First-principles data

crystal & case & functional & remark & result \\
\hline
amorphous In-Ga oxide (In:Ga = 1:5) & O atom (bonded to 3 Ga; 3.87 Å from the defect) at an O vacancy with one H 2.2 Å away (charge -1; as H on metal; the missing O was bonded to 3 Ga; the metals nearest to the vacant site are Ga at 1.5 Å, Ga at 1.6 Å, Ga at 2.2 Å, In at 3.2 Å and Ga at 3.4 Å) & LAK on r2SCAN geometries & such values missed their lab check; a learned potential made the glass; metals trap two of the electrons, and in HSE06 such forms are almost never as stable as charge +1 & ¹⁷O C_Q 5.44 MHz \\
amorphous In-Ga-Zn-O (In:Ga:Zn = 1:3:2) & O atom (bonded to 1 In and 2 Ga; 2.94 Å from the defect) (the lower in coupling of 2 such) at interstitial H (charge -1; as H on metal; nearest metals Ga at 1.8 Å, In at 1.9 Å, Ga at 3.1 Å, Ga at 3.3 Å and Ga at 3.3 Å) & r2SCAN & such values missed their lab check; a learned potential made the glass; usually not the lowest form at this charge; includes a lasting rearrangement of the glass & ¹⁷O C_Q 5.23 MHz; quadrupolar asymmetry 0.54 \\
amorphous indium-gallium oxide (2:1 In:Ga) & O atom (bonded to 3 In and 1 Ga; 2.60 Å from the defect) at an O vacancy holding two H (charge +2; as one H on metal and a hydroxyl; the missing O was bonded to 2 In and 2 Ga; nearest metals Ga at 1.9 Å, In at 2.2 Å, In at 2.3 Å, Ga at 3.3 Å and Ga at 3.5 Å) & HSE06 on r2SCAN geometries & such values missed their lab check; a learned potential made the glass & ¹⁷O C_Q -2.84 MHz \\
amorphous gallium-zinc oxide (2:1 Ga:Zn) & O atom (bonded to 3 Ga; 2.82 Å from the defect) at interstitial H (charge -1; as H on metal; nearest metals Ga at 1.6 Å, Ga at 2.0 Å, Ga at 2.5 Å, Ga at 3.1 Å and Zn at 3.4 Å) & r2SCAN & such values missed their lab check; a learned potential made the glass; usually not the lowest form at this charge & ¹⁷O C_Q 3.60 MHz; quadrupolar asymmetry 0.31 \\
amorphous indium-zinc oxide (1:2 In:Zn) & O atom (neighbours In at 2.08 Å (which has 5 O), In at 2.15 Å (6 O), In at 2.16 Å (6 O); 2.51 Å from the defect) at interstitial H (charge -1; as H on metal; nearest metals In at 1.9 Å, Zn at 2.0 Å, In at 2.2 Å, In at 3.2 Å and In at 3.2 Å) & r2SCAN & such values missed their lab check; a learned potential made the glass; usually not the lowest form at this charge & ¹⁷O C_Q 5.63 MHz; quadrupolar asymmetry 0.48 \\
amorphous In-Ga-Zn-O (In:Ga:Zn = 2:1:2) & O atom (bonded to 1 In, 1 Ga and 1 Zn; to 2 In and 2 Zn without the defect; 2.87 Å from the defect) at interstitial H (charge -1; as a hydroxyl; nearest metals Zn at 2.6 Å, Zn at 2.7 Å, In at 2.7 Å, Ga at 3.0 Å and Zn at 3.2 Å) & LAK on r2SCAN geometries & such values missed their lab check; a learned potential made the glass; it may ionize in a larger cell; metals trap two of the electrons, and in HSE06 such forms are almost never as stable as charge +1; includes a lasting rearrangement of the glass & ¹⁷O C_Q 4.12 MHz \\
amorphous In-Ga-Zn-O (In:Ga:Zn = 4:1:1) & O atom (bonded to 2 In, 1 Ga and 1 Zn at 1.86 to 2.19 Å), pristine structure from quench run 7 & r2SCAN & such values missed their lab check; a learned potential made the glass & ¹⁷O C_Q 2.81 MHz; quadrupolar asymmetry 0.53 \\
amorphous InGaZnO$_4$ cooled from the melt at 270 K/ps & O atom (bonded to 2 In and 2 Zn; 3.06 Å from the defect) at an O vacancy with one H 2.7 Å away (charge -1; as H on metal; the missing O was bonded to 1 In, 1 Ga and 1 Zn; the metals nearest to the vacant site are In at 1.3 Å, Ga at 1.6 Å, Zn at 2.7 Å, In at 3.1 Å and Ga at 3.4 Å) & r2SCAN & such values missed their lab check; a learned potential made the glass; metals trap two of the electrons, and in HSE06 such forms are almost never as stable as charge +1; the sign means little, as η is near 1 & ¹⁷O C_Q 1.96 MHz; quadrupolar asymmetry 0.93 \\
amorphous In-Ga-Zn-O (In:Ga:Zn = 1:4:1) & O atom (bonded to 1 In, 2 Ga and 1 Zn at 1.87 to 2.33 Å), pristine structure from quench run 8 & HSE06 on r2SCAN geometries & such values missed their lab check; a learned potential made the glass; the sign means little, as η is near 1 & ¹⁷O C_Q -3.61 MHz \\
amorphous In-Ga-Zn-O (In:Ga:Zn = 2:3:1) & O atom (bonded to 2 Ga; 3.08 Å from the defect) at an O vacancy (charge +2; the missing O was bonded to 2 In, 1 Ga and 1 Zn; nearest metals In at 2.3 Å, Zn at 2.3 Å, In at 2.9 Å, Ga at 2.9 Å and Ga at 3.4 Å) & r2SCAN & such values missed their lab check; a learned potential made the glass & ¹⁷O C_Q -6.20 MHz; quadrupolar asymmetry 0.34 \\
amorphous In2O3 & O atom (bonded to 4 In; 2.94 Å from the defect) at an O vacancy (charge +2; the missing O was bonded to 3 In; nearest metals In at 2.1 Å, In at 2.2 Å, In at 2.4 Å, In at 2.8 Å and In at 3.3 Å) & r2SCAN & such values missed their lab check; a learned potential made the glass & ¹⁷O C_Q 2.73 MHz; quadrupolar asymmetry 0.20 \\
amorphous In-Ga oxide (In:Ga = 3:1) & O atom (bonded to 4 In at 2.14 to 2.25 Å), defect-free, quenched sample 5 & r2SCAN & such values missed their lab check; a learned potential made the glass & ¹⁷O C_Q -1.51 MHz; quadrupolar asymmetry 0.22 \\
amorphous indium-gallium oxide (1:2 In:Ga) & O atom (bonded to 1 In and 2 Ga; to 2 In and 1 Ga without the defect; 1.51 Å from the defect) at an O vacancy holding one H (charge -1; as H on metal; the missing O was bonded to 3 Ga; nearest metals Ga at 2.0 Å, Ga at 2.0 Å, Ga at 2.6 Å, In at 3.2 Å and Ga at 3.3 Å) & LAK on r2SCAN geometries & such values missed their lab check; a learned potential made the glass; metals trap two of the electrons, and in HSE06 such forms are almost never as stable as charge +1 & ¹⁷O C_Q 4.58 MHz \\
amorphous gallium-zinc oxide (5:1 Ga:Zn) & O atom (bonded to 3 Ga; 3.26 Å from the defect) at interstitial H (charge -1; as a hydroxyl; nearest metals Ga at 2.3 Å, Ga at 2.3 Å, Zn at 3.0 Å, Ga at 3.0 Å and Ga at 3.1 Å) & LAK on r2SCAN geometries & such values missed their lab check; a learned potential made the glass; the structure isn't a minimum in HSE06; metals trap two of the electrons & ¹⁷O C_Q 5.39 MHz \\
amorphous gallium-zinc oxide (1:1 Ga:Zn) & O atom (bonded to 1 Ga and 3 Zn; 3.87 Å from the defect) at an O vacancy holding one H (charge +1; as H on metal; the missing O was bonded to 1 Ga and 3 Zn; nearest metals Zn at 1.7 Å, Zn at 2.0 Å, Ga at 2.1 Å, Zn at 2.9 Å and Ga at 3.4 Å) & r2SCAN & such values missed their lab check; a learned potential made the glass & ¹⁷O C_Q -4.10 MHz; quadrupolar asymmetry 0.27 \\
amorphous indium-zinc oxide (1:5 In:Zn) & O atom (bonded to 2 In and 2 Zn at 1.88 to 2.17 Å), pristine structure from quench run 3 & HSE06 on r2SCAN geometries & such values missed their lab check; a learned potential made the glass & ¹⁷O C_Q -2.09 MHz \\
amorphous In-Ga-Zn-O (In:Ga:Zn = 2:1:3) & O atom (bonded to 1 In, 1 Ga and 2 Zn; 2.90 Å from the defect) at interstitial H (charge -1; as H on metal; nearest metals Zn at 1.7 Å, In at 1.9 Å, Zn at 2.9 Å, Zn at 3.4 Å and Ga at 3.5 Å) & HSE06 on r2SCAN geometries & such values missed their lab check; a learned potential made the glass; usually not the lowest form at this charge; includes a lasting rearrangement of the glass & ¹⁷O C_Q -2.09 MHz \\
amorphous In-Zn oxide (In:Zn = 2:1) & O atom (bonded to 3 In and 1 Zn; 3.48 Å from the defect) at interstitial H (charge -1; as a hydroxyl; nearest metals In at 2.5 Å, Zn at 2.5 Å, In at 2.6 Å, In at 2.7 Å and In at 3.0 Å) & r2SCAN & such values missed their lab check; a learned potential made the glass; it may ionize in a larger cell; metals trap two of the electrons, and in HSE06 such forms are almost never as stable as charge +1; the sign means little, as η is near 1 & ¹⁷O C_Q -2.83 MHz; quadrupolar asymmetry 0.96 \\
amorphous In-Ga-Zn-O (In:Ga:Zn = 1:2:1) & O atom (bonded to 1 Ga and 2 Zn; 2.95 Å from the defect) at interstitial H (charge -1; as a hydroxyl; nearest metals Zn at 2.3 Å, Zn at 2.4 Å, Zn at 2.6 Å, Ga at 2.8 Å and Ga at 3.5 Å) & r2SCAN & such values missed their lab check; a learned potential made the glass; metals trap two of the electrons, and in HSE06 such forms are almost never as stable as charge +1; includes a lasting rearrangement of the glass; the sign means little, as η is near 1 & ¹⁷O C_Q 3.72 MHz; quadrupolar asymmetry 0.91 \\
amorphous indium-gallium oxide (1:1 In:Ga) & O atom (bonded to 1 In and 2 Ga; 2.13 Å from the defect) at interstitial H (charge -1; as a hydroxyl; nearest metals Ga at 2.6 Å, In at 2.7 Å, In at 2.9 Å, In at 2.9 Å and Ga at 2.9 Å) & HSE06 on r2SCAN geometries & such values missed their lab check; a learned potential made the glass; metals trap two of the electrons, and in HSE06 such forms are almost never as stable as charge +1 & ¹⁷O C_Q 3.88 MHz \\
amorphous Ga-Zn oxide (Ga:Zn = 1:2) & O atom (bonded to 1 Ga and 3 Zn at 1.84 to 2.18 Å), defect-free, quenched sample 3 & HSE06 on r2SCAN geometries & such values missed their lab check; a learned potential made the glass; the sign means little, as η is near 1 & ¹⁷O C_Q 3.05 MHz \\
amorphous In-Ga-Zn-O (In:Ga:Zn = 1:3:6) & O atom (neighbours Zn at 1.89 Å (which has 4 O), Zn at 2.02 Å (4 O), Ga at 2.02 Å (5 O), Zn at 2.03 Å (4 O); 3.12 Å from the defect) at an O vacancy with one H 3.6 Å away (charge -1; as H on metal; the missing O was bonded to 4 Zn; the metals nearest to the vacant site are Zn at 1.6 Å, In at 1.6 Å, Zn at 1.9 Å, Zn at 3.3 Å and Zn at 3.5 Å) & HSE06 on r2SCAN geometries & such values missed their lab check; a learned potential made the glass; metals trap two of the electrons, and in HSE06 such forms are almost never as stable as charge +1 & ¹⁷O C_Q -1.60 MHz; quadrupolar asymmetry 0.22 \\
amorphous In-Zn oxide (In:Zn = 1:1) & O atom (bonded to 3 In and 1 Zn; 2.89 Å from the defect) at an O vacancy (charge +2; the missing O was bonded to 2 In and 2 Zn; nearest metals In at 2.1 Å, In at 2.2 Å, Zn at 2.4 Å, Zn at 2.7 Å and Zn at 3.3 Å) & LAK on r2SCAN geometries & such values missed their lab check; a learned potential made the glass & ¹⁷O C_Q -2.12 MHz \\
amorphous gallium-zinc oxide (1:5 Ga:Zn) & O atom (bonded to 1 Ga and 3 Zn at 1.87 to 2.09 Å), pristine structure from quench run 6 & HSE06 on r2SCAN geometries & such values missed their lab check; a learned potential made the glass; the sign means little, as η is near 1 & ¹⁷O C_Q -3.29 MHz \\
amorphous In-Ga-Zn oxide (In:Ga:Zn = 2:1:1) & O atom (bonded to 3 In and 1 Ga; 3.21 Å from the defect) at an O vacancy (charge 0; the missing O was bonded to 3 In and 1 Zn; nearest metals In at 1.8 Å, Zn at 2.1 Å, In at 2.3 Å, In at 2.3 Å and Ga at 3.3 Å) & LAK on r2SCAN geometries & such values missed their lab check; a learned potential made the glass; the sign means little, as η is near 1 & ¹⁷O C_Q 1.33 MHz \\
amorphous In-Ga-Zn-O (In:Ga:Zn = 3:2:1) & O atom (bonded to 2 In and 1 Ga at 1.82 to 2.36 Å), pristine structure from quench run 7 & HSE06 on r2SCAN geometries & such values missed their lab check; a learned potential made the glass & ¹⁷O C_Q 6.12 MHz \\
amorphous In-Ga-Zn-O (In:Ga:Zn = 5:1:3) & O atom (bonded to 2 In and 1 Zn; to 2 In and 2 Zn without the defect; 2.90 Å from the defect) at an O vacancy holding one H (charge +1; as H on metal; the missing O was bonded to 1 In, 1 Ga and 1 Zn; nearest metals Ga at 1.7 Å, Zn at 1.8 Å, In at 2.3 Å, Zn at 3.4 Å and In at 3.5 Å) & r2SCAN & such values missed their lab check; a learned potential made the glass & ¹⁷O C_Q 5.07 MHz; quadrupolar asymmetry 0.57 \\
amorphous indium-zinc oxide (5:1 In:Zn) & O atom (bonded to 3 In; 1.91 Å from the defect) at interstitial H (charge +1; as a hydroxyl; nearest metals In at 2.4 Å, In at 2.6 Å, Zn at 2.8 Å, In at 2.8 Å and In at 2.8 Å) & r2SCAN & such values missed their lab check; a learned potential made the glass & ¹⁷O C_Q -1.80 MHz; quadrupolar asymmetry 0.82 \\